Simulation summary

Q: What does RPBE ΔSCF on r²SCAN+rVV10 geometries give for a surface Si atom (bonded to 2 Si and 3 Ti, and to C of the adsorbate; 0.1 Å below the adsorbate-free surface's top heavy atom; one of 2 alike) beside intact adsorbed CF2 on bare C54-TiSi2(001) (coverage 0.64 per nm²) (remark: its lab check passed, but had no case like this; the thin slab distorts; the surface is metastable, as it has a lower form; at best metastable, as a reacted form is lower)?
A: The binding energy of the Si 2p3/2 photoemission line (zero at the Fermi level, calibrated using one measured line) is 99.33 eV and the Si 2p3/2 core-level shift with respect to the substrate line is 0.26 eV.

Q: What does RPBE ΔSCF on r²SCAN+rVV10 geometries give for a surface Si atom (bonded to H, 4 Ni and Si; 0.1 Å above the adsorbate-free surface's top heavy atom) beside intact adsorbed AlHMe2 on clean NiSi(010) slab (Miller indices referred to the Pnma cell with b shortest) (adsorbed at a surface density of 0.89 × 10¹⁴ per cm²) (remark: its lab check passed, but had no case like this; the thin slab distorts; the surface is metastable, as it has a lower form; partly dissociated, with a bond stretched by over 18%; at best metastable, as a reacted form is lower)?
A: The binding energy of the Si 2p3/2 photoemission line (zero at the Fermi level, calibrated using one measured line) is 99.54 eV and the Si 2p3/2 core-level shift with respect to the substrate line is -0.13 eV.

Q: What does r²SCAN ΔSCF on r²SCAN+rVV10 geometries give for a surface Si atom (bonded to 3 Si, and to Si of the adsorbate; 1.7 Å below the adsorbate-free surface's top heavy atom) beside reacted Si2H6 (split into H5NSi (with NH2 from the slab, with no bond to the surface) and SiH3 (on Si)) on Si(100)-(2×1), with one NH2 and one H on each dimer, and every NH2 on the same side of the row (coverage 0.85 per nm²) (remark: its lab check passed, but had no case like this; other products may be lower)?
A: The E_B(Si 2p3/2) (adsorbate-free surface E_vac = 0, calibrated to one experimental line) is 103.40 eV, the Si 2p3/2 core-level shift with respect to the substrate line is 0.16 eV, the Si 2p3/2 BE shift from the substrate line (initial-state part only) is 0.03 eV and the screening component of the substrate-referenced silicon 2p3/2 binding-energy shift is 0.13 eV.

Task: estimate the HSE06 ΔSCF on r²SCAN+rVV10 geometries result for a Si atom (bonded to 3 H and N; one of 2 alike) of intact adsorbed trisilylamine on anatase TiO2(001) hydroxylated to 4.7 terminal OH groups/nm² (adsorbed at a surface density of 0.78 × 10¹⁴ per cm²) (remark: its lab check passed, but had no case like this; the real surface's full reconstruction is left out).
Answer: E_B(Si 2p3/2) (adsorbate-free surface E_vac = 0, calibrated to one experimental line) 106.55 eV

Task: estimate the PBEsol ΔSCF on r²SCAN+rVV10 geometries result for a surface Si atom (bonded to 3 N, and to Cl of the adsorbate; 0.3 Å below the adsorbate-free surface's top heavy atom; one of 2 alike) beside intact adsorbed SiHCl3 on bare (0001) β-Si3N4 (adsorbed at a surface density of 0.67 × 10¹⁴ per cm²) (remark: its lab check passed, but had no case like this; the surface is metastable, as it has a lower form; at best metastable, as a reacted form is lower).
Answer: E_B(Si 2p3/2) (adsorbate-free surface E_vac = 0, calibrated to one experimental line) 106.97 eV and Si 2p3/2 core-level shift with respect to the substrate line 0.24 eV

Task: estimate the HSE06 ΔSCF on r²SCAN+rVV10 geometries result for a Si atom (in Cl4Si2; bonded to 2 Cl and Si, and to O of the surface; Si-Cl 2.04 Å, Si-Si 2.36 Å, Si-surface O 1.60 Å) of reacted Si2Cl6 (split into Cl4Si2 (on O) and 2 × Cl (on Ga)) on bare β-Ga2O3(010) (coverage 0.73 per nm²) (remark: its lab check passed, but had no case like this; the surface is metastable, as it has a lower form; other products may be lower).
Answer: E_B(Si 2p3/2) (adsorbate-free surface E_vac = 0, calibrated to one experimental line) 107.56 eV

Task: estimate the PBEsol ΔSCF on r²SCAN+rVV10 geometries result for a surface Si atom (bonded to 2 Si and Ge, and to C of the adsorbate; 0.6 Å below the adsorbate-free surface's top heavy atom) beside intact adsorbed Ru(EtCp)2 on bare Si0.5Ge0.5(100), with buckled dimers (p(2×2)) (coverage 0.82 per nm²) (remark: its lab check passed, but had no case like this; one random arrangement of the alloy; partly dissociated, with a bond stretched by over 18%).
Answer: E_B(Si 2p3/2) (adsorbate-free surface E_vac = 0, calibrated to one experimental line) 104.45 eV and Si 2p3/2 core-level shift with respect to the substrate line 0.16 eV

Q: What does PBEsol ΔSCF on r²SCAN+rVV10 geometries give for a Si atom (bonded to N and 3 C; Si-N 1.75 Å, Si-C 1.86 to 1.88 Å) of intact adsorbed SiMe3(NHSiMe3) on HfO2(001) (monoclinic, clean surface) (adsorbed at a surface density of 0.95 × 10¹⁴ per cm²) (remark: its lab check passed, but had no case like this; the surface is metastable, as it has a lower form; at best metastable, as a reacted form is lower; a bond of the surface opens)?
A: The E_B(Si 2p3/2) (adsorbate-free surface E_vac = 0, calibrated to one experimental line) is 105.79 eV.

Task: estimate the r²SCAN ΔSCF on r²SCAN+rVV10 geometries result for a Si atom (in a molecule with no bond to the surface; bonded to N and 3 C) of intact adsorbed SiMe3(NMe2) on Ru(0001) with one fcc-bound H atom per top-layer Ru atom (adsorbed at a surface density of 0.99 × 10¹⁴ per cm²) (remark: its lab check passed, but had no case like this; the hole is probably overscreened in this small cell).
Answer: binding energy of the Si 2p3/2 photoemission line (zero at the Fermi level, calibrated using one measured line) 100.17 eV

Q: What does PBEsol ΔSCF on r²SCAN+rVV10 geometries give for a Si atom (in SiH2; bonded to 2 H, and to 2 N of the surface) of reacted SiH2I2 (split into SiH2 (on N) and 2 × I (with no bond to the surface)) on TiN(111) with a full NH adlayer extending the nitrogen sublattice (adsorbed at a surface density of 1.08 × 10¹⁴ per cm²) (remark: its lab check passed, but had no case like this; an idealized termination; other products may be lower)?
A: The binding energy of the Si 2p3/2 photoemission line (zero at the Fermi level, calibrated using one measured line) is 100.79 eV.

Task: estimate the HSE06 ΔSCF on r²SCAN+rVV10 geometries result for a Si atom (in Cl3Si; bonded to 3 Cl, and to C of the surface) of reacted SiCl4 (split into Cl3Si (on C) and Cl (on C)) on bare diamond(100), with symmetric dimers (2×1) (coverage 0.99 per nm²) (remark: its lab check passed, but had no case like this; other products may be lower).
Answer: E_B(Si 2p3/2) (adsorbate-free surface E_vac = 0, calibrated to one experimental line) 108.47 eV

Q: What does r²SCAN ΔSCF on r²SCAN+rVV10 geometries give for a surface Si atom (bonded to 4 O; 3.1 Å below the adsorbate-free surface's top heavy atom) beside reacted Hf(OiPr)4 (split into C9H21HfO3 (on O) and C3H7O (on Si)) on amorphous SiO2 with 4.1 Si-CH3 per nm² (coverage 0.34 per nm²) (remark: its lab check passed, but had no case like this; one small patch, and a learned potential made the glass; other products may be lower)?
A: The E_B(Si 2p3/2) (adsorbate-free surface E_vac = 0, calibrated to one experimental line) is 108.14 eV, the Si 2p3/2 core-level shift with respect to the substrate line is 0.05 eV, the Si 2p3/2 BE shift from the substrate line (initial-state part only) is 0.07 eV and the screening component of the substrate-referenced silicon 2p3/2 binding-energy shift is -0.02 eV.

Q: What does r²SCAN ΔSCF on r²SCAN+rVV10 geometries give for a surface Si atom (bonded to 3 C, and to C of the adsorbate; 0.1 Å above the adsorbate-free surface's top heavy atom) beside reacted GaMe3 (split into C2H6Ga (on C) and CH3 (on Si)) on clean 4H-SiC(11-20) surface (adsorbed at a surface density of 0.93 × 10¹⁴ per cm²) (remark: its lab check passed, but had no case like this; other products may be lower)?
A: The E_B(Si 2p3/2) (adsorbate-free surface E_vac = 0, calibrated to one experimental line) is 105.15 eV, the Si 2p3/2 core-level shift with respect to the substrate line is -0.39 eV, the Si 2p3/2 BE shift from the substrate line (initial-state part only) is -0.63 eV and the screening component of the substrate-referenced silicon 2p3/2 binding-energy shift is 0.24 eV.

Task: estimate the r²SCAN ΔSCF on r²SCAN+rVV10 geometries result for a Si atom (in Cl2HSi; bonded to H and 2 Cl, and to As of the surface) of reacted SiHCl3 (split into Cl2HSi (on As) and Cl (on Ga)) on pristine GaAs (110) facet (adsorbed at a surface density of 0.74 × 10¹⁴ per cm²) (remark: its lab check passed, but had no case like this; other products may be lower).
Answer: E_B(Si 2p3/2) (adsorbate-free surface E_vac = 0, calibrated to one experimental line) 107.05 eV

Task: estimate the PBEsol ΔSCF on r²SCAN+rVV10 geometries result for a Si atom (in C4H12NSi; bonded to 2 H and N, and to O of the surface) of the adsorbed product of the step O-H* + SiH2(NEt2)2 → O-SiH2(NEt2)* + HNEt2 on surface-hydroxylated bixbyite-structured In2O3(111) bearing 3.4 bridge-bonded OH per nm² (adsorbed at a surface density of 0.56 × 10¹⁴ per cm²) (remark: its lab check passed, but had no case like this; the product may have lower forms).
Answer: E_B(Si 2p3/2) (adsorbate-free surface E_vac = 0, calibrated to one experimental line) 105.16 eV

Task: estimate the HSE06 ΔSCF on r²SCAN+rVV10 geometries result for a Si atom (in Cl3Si; bonded to 3 Cl, and to O of the surface) of the adsorbed product of the step O-H* + SiCl4 → O-SiCl3* + HCl on OH- and H-passivated Ge(100)-2×1 (one of each per dimer, OH lining one side of the row and H the other) (adsorbed at a surface density of 0.78 × 10¹⁴ per cm²) (remark: its lab check passed, but had no case like this; the product may have lower forms).
Answer: E_B(Si 2p3/2) (adsorbate-free surface E_vac = 0, calibrated to one experimental line) 108.23 eV